First-principles data

Within r²SCAN, a (211) slab of Ni$_2$Pt$_3$ (P4/m) is found to have a surface energy per unit area of 1.69 J m⁻². Within r²SCAN, the (100) surface of TiSi39C40 (Pm) (remark: may be polar) is found to have a surface energy per unit area of 3.38 J m⁻². A (100) slab of Mg$_5$Bi$_2$Te$_2$ (P$\bar{4}$m2) was studied in r2SCAN+rVV10, where its surface energy per unit area equals 0.49 J m⁻². A (021) slab of orthorhombic BiF$_3$ was studied in r²SCAN, where its surface energy per unit area equals 0.46 J m⁻². Within r²SCAN, a (001) slab of Hf$_2$TaC$_3$ (Immm) is found to have a surface energy per unit area of 1.74 J m⁻². Within r2SCAN+D4, a (11$\bar{2}$1) slab of CdP$_2$O$_6$N$_2$H$_6$ (P3) (remark: may be polar) is found to have a surface energy per unit area of 0.94 J m⁻². The (10-10) surface of Pt2Ga3 (P-3m1) was studied in r²SCAN, where its surface energy per unit area equals 1.09 J m⁻². Within r²SCAN, a (10$\bar{1}$0) slab of Ta$_5$Os$_8$Ir$_{27}$ (P$\bar{6}$m2) is found to have a surface energy per unit area of 2.88 J m⁻². A (201) slab of WMo$_2$Ni$_3$Pd$_3$ (Pbcm) (treated as non-magnetic) was studied in r²SCAN, where its surface energy per unit area equals 2.57 J m⁻². Within r2SCAN+U, the (121) surface of SrCa2N2 (Ibca) (remark: may be polar) is found to have a surface energy per unit area of 0.99 J m⁻². A (011) slab of CuPS (Pnma) was studied in r²SCAN, where its surface energy per unit area equals 0.47 J m⁻². Within r²SCAN, the (11-21) surface of Sr2PtO4 (P-62m) (remark: may be polar) is found to have a surface energy per unit area of 1.21 J m⁻².